Q: What does r2SCAN give for the (113) facet of Nb2Pd intermetallic [Fmmm]?
A: The work function is 4.48 eV.

Task: estimate the r2SCAN result for Y3GaTe2 (yttrium gallium telluride) [Immm] (remark: without scattering by electrons; metallic, and in good metals electrons carry most of the heat; the lattice part leaves out scattering by electrons, so may be too high).
Answer: lattice thermal conductivity along a at 300 K by the Boltzmann equation in r2SCAN 12.91 W/(m K), lattice thermal conductivity along b at 300 K by the Boltzmann equation in r2SCAN 15.42 W/(m K), lattice thermal conductivity along c at 300 K by the Boltzmann equation in r2SCAN 11.89 W/(m K), mean lattice thermal conductivity with one isotope of each element at 300 K by the Boltzmann equation in r2SCAN 13.76 W/(m K) and lattice thermal conductivity in its best direction at 300 K by the Boltzmann equation in r2SCAN 15.42 W/(m K)

Task: estimate the r2SCAN result for the (40-1) surface of La2BC [C2/m].
Answer: surface energy 0.86 J/m²

Task: estimate the the Bethe-Salpeter equation (on r2SCAN's bands, from G0W0's gap) result for Zr2(PO4)2(SO4) [Pc].
Answer: theoretical photon energy of the first bright exciton (counted from G0W0's gap) 6.48 eV

Q: What does r2SCAN give for the (10-12) facet of SrCe2N3 (strontium cerium nitride) [P63/mmc]?
A: The surface energy is 1.03 J/m².

Task: estimate the r2SCAN result for the (10-14) facet of La2NiP2 (lanthanum nickel phosphide) [P63/mmc] (ISPIN = 1).
Answer: surface energy 1.04 J/m²

Q: What does r2SCAN give for Zr3Si2 (zirconium silicide) [P4/mbm]?
A: The root-mean-square Fermi velocity is 3.41 10⁵ m/s.

Q: What does optB86b-vdW give for BiSb4Te7 [P-3m1]?
A: The net moment is 0.00 μB per atom.